CuSrSF in P4/nmm, self-localized electron by DFT-r2SCAN (remark: no self-trapped carrier was found) → trapping energy 0.00 eV
2H-MoS2 in P63/mmc, W on Mo's site next to a vacancy of S by DFT-HSE06 → net magnetic moment of the defect with charge 0 0 Bohr magnetons, net magnetic moment of the defect with charge -1 1 Bohr magnetons
Ti<sub>2</sub>Ba<sub>3</sub>O<sub>7</sub> in Fmm2, H<sub>i</sub> center, in the growth that favours it most by r²SCAN with HSE06 band edges → formation energy E<sub>f</sub> of the defect with charge +1 for a Fermi level at the top of the valence band -1.58 eV, formation energy E<sub>f</sub> of the defect with charge -1 for a Fermi level at the top of the valence band 4.98 eV
ZnPd<sub>5</sub>P (101) surface in P4/mmm, top layer half a plane of Pd, then Pd and Pd by DFT-r2SCAN → E<sub>vac</sub> − E<sub>F</sub> 4.5 eV
Al<sub>2</sub>MnSe<sub>3</sub>S (001) surface in P1, top layer half a plane of Al, then 2 Se, from the bulk band edges by DFT-r2SCAN → CBM depth below vacuum 4.7 eV
RhCoCa<sub>3</sub>O<sub>6</sub> (11-20) surface in R-3c, top layer 2 Ca, then 2 O by DFT-r2SCAN → atom-projected moment m of the Co atoms closest to the surface 2.71 Bohr magnetons, atom-projected moment m of the Rh atoms closest to the surface 0.29 Bohr magnetons
Na<sub>2</sub>SO<sub>4</sub>·8H<sub>2</sub>O (111) surface in P-1, top layer half a plane of O<sub>2</sub>H<sub>2</sub>, then NaH<sub>2</sub> by r²SCAN+rVV10 → shift of the outer H atoms toward the vacuum, relative to the slab midplane -0.22 Å, shift of the outer O atoms toward the vacuum, relative to the slab midplane -0.26 Å
Li5TlO4 in P42/nmc, N on O's site, site 8g at 0.25 0.64 0.02 by r²SCAN with HSE06 band edges → unpaired-electron count n<sub>unp</sub> at a net charge of +3 0.00, unpaired-electron count n<sub>unp</sub> at a net charge of +1 2, unpaired-electron count n<sub>unp</sub> at a net charge of 0 1, unpaired-electron count n<sub>unp</sub> at a net charge of -1 0.00
Li<sub>4</sub>SeO<sub>5</sub> in C2/c, H<sub>i</sub> center by r²SCAN with HSE06 band edges → (+/0) charge transition level above the VBM 3.17 eV, (+/0) charge transition level below the CBM 1.64 eV, (0/-) charge transition level above the VBM 3.63 eV, (0/-) charge transition level below the CBM 1.18 eV
TiO<sub>5</sub>S (010) surface in C2/c, top layer 2 O, then 2 O and Ti, from the bulk band edges by DFT-HSE06 → IP 9.3 eV
monoclinic HfO2 in P21/c, In on Hf's site next to Sn on Hf's site by DFT-HSE06 → net magnetic moment of the defect with charge 0 1 Bohr magnetons, net magnetic moment of the defect with charge -1 0 Bohr magnetons, net magnetic moment of the defect with charge -3 0 Bohr magnetons
BeZnSe<sub>2</sub> (010) surface in Pmc2<sub>1</sub>, top layer ZnSe, then Be by DFT-r2SCAN → mean in-plane tensile surface stress 0.2 N/m
Ba2FeGe2O7 in P-421m, (110) surface, ending in Ba over 2 O, from the bulk band edges by r²SCAN+U → IP 3.0 eV
rhombohedral perovskite AlLaO<sub>3</sub>, Vac<sub>O</sub> center by DD-RSH-CAM (remark: further charges may be stable) → no-phonon line energy for hole trapping by the defect in charge state +1 4.28 eV, lattice relaxation energy for hole capture by the +1 charge state 1.21 eV, average phonon energy ⟨ħω⟩ for hole trapping at a defect of charge +1 64 meV, lower-bound Huang-Rhys factor for capture of a hole by the defect with charge +1 18.9, classical hole capture barrier from the configuration coordinate diagram (initial charge +1) 1.94 eV, luminescence band maximum for radiative capture of a hole by the defect with charge +1 3.07 eV
ScTaO4 in Pnc2, O vacancy, site 4c at 0.19 0.21 0.29 by r²SCAN with HSE06 band edges (remark: further charges may be stable) → (2+/+) charge transition level above the VBM 3.62 eV, (2+/+) charge transition level below the CBM 1.62 eV, (+/0) charge transition level above the VBM 4.26 eV, (+/0) charge transition level below the CBM 0.98 eV
In<sub>3</sub>Ir<sub>2</sub>NiY<sub>3</sub> in P-62m, Sn in dilute solid solution by DFT-r2SCAN (remark: it replaces In) → ΔH<sub>soln</sub> (at solute saturation) -0.01 eV, volume change of the host lattice -0.3 Å³ per solute atom